First-principles data

We ran PBEsol on MgZnMo2O8 [P2] and found that its cell volume per atom is 10.8 Å^3/atom.